With DFT (PBEsol), we obtain for GeSb2Se4 (R-3m) (+0.75% biaxial strain in the (0001) plane) a lattice parameter a of 3.885 Å, a lattice parameter c of 37.76 Å, a density ρ of 6.381 g cm⁻³, a ⟨dNN⟩ of 2.756 Å, a shortest center-to-vertex distance in the Sb coordination polyhedron of 2.804 Å and a longest Sb–X distance (X = first-shell neighbor) of 2.804 Å.
Calculations on FeSi-type ruthenium monosilicide with DFT (PBEsol) yield a lattice parameter a of 4.690 Å, a density ρ of 8.315 g cm⁻³ and a ⟨dNN⟩ of 2.380 Å. Measurements on it find a = 4.7 Å (cubic, T^4) and a density of 8.25 g/cm³ (FeSi type).